DFT (r2SCAN) gives TiO$_2$-II (Pbcn, No. 60) a slope of wavenumber versus pressure for the highest mode at the Brillouin zone centre of 4.07 cm⁻¹ per GPa, a Grüneisen parameter γ of the highest Γ-point mode of 1.13, a dω/dP of the highest Raman-active mode of 4.07 cm⁻¹ per GPa, a smallest zone-centre mode Grüneisen parameter γ$_i$ (ω > 50 cm⁻¹) of -0.12, a bulk modulus B under hydrostatic conditions of 228 GPa and a maximum zone-center phonon frequency without the nonanalytic correction of 822 cm-1. As measured, TiO2 (rutile, P42/mnm) has a highest zone-centre phonon of 826 cm⁻¹ (B2g, highest Raman-active mode).
DFT (r2SCAN) predicts that YNiAl$_2$ (Cmcm, No. 63) has a slope of wavenumber versus pressure for the highest mode at the Brillouin zone centre of 4.56 cm⁻¹ per GPa, a Grüneisen parameter γ of the highest Γ-point mode of 1.18, a dω/dP of the highest Raman-active mode of 4.56 cm⁻¹ per GPa, a smallest zone-centre mode Grüneisen parameter γ$_i$ (ω > 50 cm⁻¹) of 0.64, a bulk modulus B under hydrostatic conditions of 95 GPa and a maximum zone-center phonon frequency without the nonanalytic correction of 367 cm-1.
DFT (r2SCAN) predicts that Ho$_2$ZnTiO$_6$ (P2$_1$/m, No. 11) has a slope of wavenumber versus pressure for the highest mode at the Brillouin zone centre of 5.00 cm⁻¹ per GPa, a Grüneisen parameter γ of the highest Γ-point mode of 1.32, a dω/dP of the highest Raman-active mode of 5.00 cm⁻¹ per GPa, a smallest zone-centre mode Grüneisen parameter γ$_i$ (ω > 50 cm⁻¹) of 0.82, a bulk modulus B under hydrostatic conditions of 190 GPa and a maximum zone-center phonon frequency without the nonanalytic correction of 720 cm-1.
DFT (r2SCAN) predicts that AlNbO$_4$ (I4$_1$md, No. 109) has a slope of wavenumber versus pressure for the highest mode at the Brillouin zone centre of 4.82 cm⁻¹ per GPa, a Grüneisen parameter γ of the highest Γ-point mode of 1.26, a dω/dP of the highest Raman-active mode of 4.82 cm⁻¹ per GPa, a smallest zone-centre mode Grüneisen parameter γ$_i$ (ω > 50 cm⁻¹) of -4.05, a bulk modulus B under hydrostatic conditions of 226 GPa and a maximum zone-center phonon frequency without the nonanalytic correction of 866 cm-1.
DFT (r2SCAN) predicts that NbW$_3$ (Fm-3m, No. 225) has a slope of wavenumber versus pressure for the highest mode at the Brillouin zone centre of 1.30 cm⁻¹ per GPa, a Grüneisen parameter γ of the highest Γ-point mode of 1.47, a dω/dP of the highest Raman-active mode of 1.03 cm⁻¹ per GPa, a smallest zone-centre mode Grüneisen parameter γ$_i$ (ω > 50 cm⁻¹) of 1.47, a bulk modulus B under hydrostatic conditions of 281 GPa and a maximum zone-center phonon frequency without the nonanalytic correction of 250 cm-1.
DFT (r2SCAN) gives KSrBiO3 (P-3) a slope of wavenumber versus pressure for the highest mode at the Brillouin zone centre of 4.10 cm⁻¹ per GPa, a Grüneisen parameter γ of the highest Γ-point mode of 0.29, a dω/dP of the highest Raman-active mode of 4.10 cm⁻¹ per GPa, a smallest zone-centre mode Grüneisen parameter γ$_i$ (ω > 50 cm⁻¹) of -0.02, a bulk modulus B under hydrostatic conditions of 46 GPa and a maximum zone-center phonon frequency without the nonanalytic correction of 655 cm-1.
DFT (r2SCAN) predicts that BaGe(BO$_3$)$_2$ (R-3, No. 148) has a slope of wavenumber versus pressure for the highest mode at the Brillouin zone centre of 6.44 cm⁻¹ per GPa, a Grüneisen parameter γ of the highest Γ-point mode of 0.58, a pressure coefficient of the highest-frequency Raman-active mode of 6.55 cm⁻¹ per GPa, a smallest zone-centre mode Grüneisen parameter γ$_i$ (ω > 50 cm⁻¹) of -0.57, a bulk modulus B under hydrostatic conditions of 111 GPa and a maximum zone-center phonon frequency without the nonanalytic correction of 1239 cm-1.
DFT (r2SCAN) predicts that BiTaO4 (Pnna) has a slope of wavenumber versus pressure for the highest mode at the Brillouin zone centre of 4.56 cm⁻¹ per GPa, a Grüneisen parameter γ of the highest Γ-point mode of 0.53, a dω/dP of the highest Raman-active mode of 4.56 cm⁻¹ per GPa, a smallest zone-centre mode Grüneisen parameter γ$_i$ (ω > 50 cm⁻¹) of -3.39, a bulk modulus B under hydrostatic conditions of 105 GPa and a maximum zone-center phonon frequency without the nonanalytic correction of 902 cm-1.
DFT (r2SCAN) gives CeThRh$_2$Sb$_2$ (P-4m2, No. 115) a slope of wavenumber versus pressure for the highest mode at the Brillouin zone centre of 2.77 cm⁻¹ per GPa, a Grüneisen parameter γ of the highest Γ-point mode of 1.88, a dω/dP of the highest Raman-active mode of 2.77 cm⁻¹ per GPa, a smallest zone-centre mode Grüneisen parameter γ$_i$ (ω > 50 cm⁻¹) of 1.71, a bulk modulus B under hydrostatic conditions of 114 GPa and a maximum zone-center phonon frequency without the nonanalytic correction of 168 cm-1.
DFT (r2SCAN) gives LiNbO3-type ZnGeO$_3$ (R3c, No. 161) a slope of wavenumber versus pressure for the highest mode at the Brillouin zone centre of 5.84 cm⁻¹ per GPa, a Grüneisen parameter γ of the highest Γ-point mode of 1.74, a pressure coefficient of the highest-frequency Raman-active mode of 5.52 cm⁻¹ per GPa, a smallest zone-centre mode Grüneisen parameter γ$_i$ (ω > 50 cm⁻¹) of 0.22, a bulk modulus B under hydrostatic conditions of 223 GPa and a maximum zone-center phonon frequency without the nonanalytic correction of 751 cm-1.
DFT (r2SCAN) gives BaPaO2N (P4/mbm) a slope of wavenumber versus pressure for the highest mode at the Brillouin zone centre of 5.90 cm⁻¹ per GPa, a Grüneisen parameter γ of the highest Γ-point mode of 1.17, a pressure coefficient of the highest-frequency Raman-active mode of 7.15 cm⁻¹ per GPa, a smallest zone-centre mode Grüneisen parameter γ$_i$ (ω > 50 cm⁻¹) of -0.39, a bulk modulus B under hydrostatic conditions of 137 GPa and a maximum zone-center phonon frequency without the nonanalytic correction of 689 cm-1.
DFT (r2SCAN) gives BaPtF$_6$ (R-3, No. 148) a slope of wavenumber versus pressure for the highest mode at the Brillouin zone centre of 3.60 cm⁻¹ per GPa, a Grüneisen parameter γ of the highest Γ-point mode of 0.27, a dω/dP of the highest Raman-active mode of 3.60 cm⁻¹ per GPa, a smallest zone-centre mode Grüneisen parameter γ$_i$ (ω > 50 cm⁻¹) of 0.27, a bulk modulus B under hydrostatic conditions of 44 GPa and a maximum zone-center phonon frequency without the nonanalytic correction of 598 cm-1.